Q: What does r2SCAN give for Al4AgPtSr2 (Amm2)?
A: The density of states at the Fermi energy is 0.43 per eV per atom.

Task: estimate the r2SCAN result for Y3Ga8Al3 (Immm).
Answer: density of states at the Fermi energy 0.25 per eV per atom

Task: estimate the r2SCAN result for PtPdSr6Ba2 (Fm-3m).
Answer: density of states at the Fermi energy 0.57 per eV per atom

Q: What does r2SCAN+rVV10 give for IrRhBa2Ge2 (P-4m2)?
A: The density of states at the Fermi energy is 0.44 per eV per atom.

Task: estimate the r2SCAN result for Ni6Si5 (P2_1/m).
Answer: density of states at the Fermi energy 0.16 per eV per atom

Task: estimate the r2SCAN result for Ag4Mg3Y2 (P-3m1).
Answer: density of states at the Fermi energy 0.61 per eV per atom

Q: What does r2SCAN give for Ca4Mg3In2 (P-3m1)?
A: The density of states at the Fermi energy is 0.62 per eV per atom.

Q: What does r2SCAN give for Sn2ZnPt2RhY3 (Amm2)?
A: The density of states at the Fermi energy is 0.69 per eV per atom.

Task: estimate the r2SCAN result for Cu4IrSc5 (P4/mmm).
Answer: density of states at the Fermi energy 0.60 per eV per atom

Task: estimate the r2SCAN result for Ni6MgSc5 (Immm).
Answer: density of states at the Fermi energy 0.60 per eV per atom

Q: What does r2SCAN give for Ni2CoTa (Pmmn)?
A: The density of states at the Fermi energy is 0.39 per eV per atom.

Task: estimate the r2SCAN result for InZn5Ba2 (Cmcm).
Answer: density of states at the Fermi energy 0.77 per eV per atom

Task: estimate the r2SCAN result for SnGa3Sr (Imm2).
Answer: density of states at the Fermi energy 0.24 per eV per atom

Q: What does r2SCAN give for Al3Cu2PdZr3 (P-62m)?
A: The density of states at the Fermi energy is 0.44 per eV per atom.

Q: What does r2SCAN give for GaZn3Rh3 (Cmmm)?
A: The density of states at the Fermi energy is 0.27 per eV per atom.

Q: What does r2SCAN+rVV10 give for Mn3Se2S4 (P3m1)?
A: The density of states at the Fermi energy is 0.16 per eV per atom.